Compound & Space group & System & experiment & Functional & Remark & Electron effective mass [m_0] \\
\hline
ruthenium tetroxide (RuO4) & C2/c & at 2 GPa & - & HSE06+D3 & - & 2.22 \\
Hf2N2O & C2/m & +1% biaxial strain in the (001) plane & - & r²SCAN & - & 1.28 \\
zincblende silicon carbide & - & -1% biaxial strain in the (111) plane & unstrained SiC (3C, F-43m): electron mass 0.32 m_e (conductivity) & GLLB-SC & - & 0.30 \\
C5H8Se3 & C2/c & - & - & r2SCAN+rVV10 & - & 2.66 \\
C6H2Cl2O4 & P21/c & +2% biaxial strain in the (001) plane & - & r2SCAN+D3(BJ) & - & 4.17 \\
RuBi4Br2 & I4/m & +1% biaxial strain in the (110) plane & - & r2SCAN+D3(BJ) & doubtful: the cells may differ in a second way, such as a distortion that only some of them made, so their differences needn't come from the stated change & 0.57 \\
Mg2AlBiO6 & R3 & +1.6% biaxial strain in the (0001) plane, other dimensions held & - & PBEsol & - & 0.36 \\
C7H5Br2NO2 & P-1 & +3% uniaxial strain along [001], other dimensions held & - & rVV10 & doubtful & 6.05 \\
C8H16N2O8S2 & P-1 & -0.5% uniaxial strain along [001] & - & rVV10 & doubtful & 3.60 \\
Sr4SO3 & P-43m & - & - & MS-B86bl & - & 0.44 \\
RbTlAg2Te2 & P-3m1 & - & - & r²SCAN & - & 0.10 \\
Sr2ScAgO6 & Fm-3m & - & - & PBEsol & doubtful & 0.43 \\
CH8N4O4Se & P-1 & - & - & r2SCAN+D3(BJ) & - & 0.93 \\
AuTlCl4 & C2/m & - & - & LDA & - & 0.95 \\
anorpiment (As2S3) & P-1 & at 2 GPa & - & rev-vdW-DF2 & - & 0.50 \\
Ag2PbSiO4 & I-4 & - & - & r²SCAN & - & 0.93 \\